Calculated properties

Formula, Space group, Case, Functional, Remark, Result
Ni(PF3)2(ads) on Ni2Al3(10-11) with Al termination, -, -, r2SCAN+rVV10//rev-vdW-DF2, the same calculation in rev-vdW-DF2 missed its lab check, "energy of formation from Ni(s), HF(g), PH3(g) and H2(g) -6.52 eV"
diffusion of Ga along the fcc Cu Σ5 (210)[001] symmetric tilt GB, -, -, RPBE, the same calculation in r2SCAN missed its lab check; may depend on the cell's width, migration activation energy E_m of interstitial(cy) Ga parallel to [1-20] 0.83 eV
"hydroxylated wurtzite ZnO(0001), OH_br density = 5.6 nm⁻² (br = bridging)", -, "reaction O-GaCl2* + H2O → O-GaCl(OH)* + HCl (co-reactant's ligand exchange; following O-H* + GaCl3 → O-GaCl2* + HCl; the grafted Ga is bonded to one O and one OH of the surface), 1.08 nm² surface cell", ωB97M-V//r2SCAN+rVV10, not checked against measurements; the polar slab has an unscreened field; the reference surface relaxed to a lower form, "adsorption energy before reaction (negative if bound) -1.12 eV; energy of the separated products relative to the separated reactants 1.97 eV; reaction energy at the most stable site found, from separated reactants to separated products 0.55 eV"
near-interfacial V_Ge center in an Al2O3-on-Ge(001) stack, -, "0.6 Å into the Ge from interface 1, the upper (001) face of Ge against Al2O3, at a site bonded to 2 Ge + 2 O", TASK, one site in one model; one charge is only metastable; includes a wider rearrangement of the stack; the carrier is trapped on other atoms nearby; its rebonding leaves an atom further out short of a bond; not converged with the cell's size; the same calculation in HSE06 missed its lab check, 0/-1 CTL with respect to the VBM of Ge -0.21 eV; -1/-2 CTL with respect to the VBM of Ge 0.79 eV
"hydroxylated hexagonal La2O3(0001), with 10.0 OH per nm²", -, "reaction O-H* + O-ZrCl3* → (O)2ZrCl2* + HCl (later ligand exchange; following O-H* + ZrCl4 → O-ZrCl3* + HCl; the grafted Zr is bonded to one O and two OH of the surface), 1.20 nm² cell", ωB97M-V//r2SCAN+rVV10, "r2SCAN+rVV10 missed its lab check on barriers; a lower path may exist; may be largely strain; other bonds change too; the path ends above the lowest product, and the step's own rise may be far lower", "energetic span δE, max(E_j − E_i) with state j after state i, desorption included 2.46 eV"
α-quartz SiO2, P3221, "Al on Si's site next to B on Si's site, in its lowest form at each charge", HSE06, the supercell may bias an open shell's anisotropy; not checked against measurements, "change in defect formation energy at -1.5% volumetric strain under hydrostatic deformation, charge state -1, Fermi level at the VBM -5 meV; change in defect formation energy at +1.5% volumetric strain under hydrostatic deformation, charge state -1, Fermi level at the VBM 0 meV; formation energy at -2% (001) biaxial strain relative to the unstrained crystal, charge state -1, Fermi level at the valence band maximum -2 meV; formation energy at +2% (001) biaxial strain relative to the unstrained crystal, charge state -1, Fermi level at the valence band maximum -31 meV; change in defect formation energy at -1% strain under uniaxial stress along [100] for charge state -1, most favorable orientation, Fermi level at the VBM -30 meV; change in defect formation energy at +1% strain under uniaxial stress along [100] for charge state -1, most favorable orientation, Fermi level at the VBM -48 meV"
surface reaction CH3CH2I* → CH2CH2I* + H* over Ir(111) in the presence of 3.1 adsorbed acac groups per nm², -, "1.61 nm² cell, acac: acetylacetonate", harmonic transition-state theory on RPBE//rev-vdW-DF2, "the layer has a lower arrangement that the search missed; the barrier may be too high, as the path starts above the reactants' lowest state; the layer rearranges into a higher form than its reference, and a lower one may exist; the search may have missed a lower arrangement of the layer; the reactant is unbound in this method, so this means little", base-10 logarithm of the forward reaction rate constant in s⁻¹ at 200 °C -12.1; base-10 logarithm of the forward reaction rate constant in s⁻¹ at 300 °C -7.9; base-10 logarithm of the forward reaction rate constant in s⁻¹ at 400 °C -4.9
Ru(0001) (clean), -, "band of the up-and-down vibration of H bonded to three Ru (one mode per cell) at the reacting site before the step Cl* + H* → HCl (earlier: HCl dissociates at a bond to H), cell area 1.0 nm²", rev-vdW-DF2, not checked against measurements, per-cell infrared absorption intensity for light polarized normal to the surface 0.2 km/mol
zinc-blende indium monophosphide, -, "gallium-on-phosphorus substitution, lowest-energy structure taken separately for each charge", r²SCAN, the same atoms are lower as another defect; the spin is unsure, (0/1+) defect level above the top of the valence band 0.27 eV; pressure coefficient of the (+1/0) transition level relative to the valence band maximum -18 meV/GPa; ∂(E_CBM − ε(+1/0))/∂P 103 meV/GPa
amorphous In-Ga-O with In:Ga = 1:1, -, "H atom (neighbours In at 1.84 Å (which has 5 O), In at 1.99 Å (5 O); nearest O at 2.46 and 2.52 Å) at an O vacancy holding one H (charge -1; as H on metal; the missing O was bonded to 1 In and 2 Ga; nearest metals Ga at 1.6 Å, Ga at 1.6 Å, In at 2.3 Å, In at 3.4 Å and Ga at 3.6 Å)", LAK on r2SCAN geometries, "such values missed their lab check, which had only other elements; a learned potential made the glass; metals trap two of the electrons, and in HSE06 such forms are almost never as stable as charge +1", C_Q (e²qQ/h) of ²H 0.045 MHz; η (EFG) 0.49
MgF2, P42/mnm, "rutile-type structure, in shear on (010) along [001], other stresses relaxed", r²SCAN, on a k-mesh that may miss the band edges, calculated E_gap (shear strain = 17.5%) 7.76 eV; calculated E_gap (shear strain = 21%) 7.65 eV; calculated E_gap (shear strain = 24.5%) 7.54 eV; calculated E_gap (shear strain = 28%) 7.42 eV; calculated E_gap (shear strain = 31.5%) 7.30 eV; calculated E_gap (shear strain = 35%) 7.17 eV
clean (0001) surface of β-Si3N4, -, "F atom (bonded to Si of the surface; F-surface Si 1.58 Å) of reacted CF4 (split into CF2 (on N) and 2 × F (on Si)), areal coverage of 0.67 per square nanometer", r2SCAN ΔSCF on r2SCAN+rVV10 geometries, "not checked against measurements; the surface is metastable, as it has a lower form; other products may be lower", "F 1s XPS chemical shift referenced to the F atom bonded to C in the free CF4 molecule -4.33 eV; F 1s BE shift, initial-state part (reference: F bonded to C in gas-phase CF4) -2.34 eV; final-state component ΔE_final of the F 1s shift from F bonded to C in CF4 gas -1.99 eV"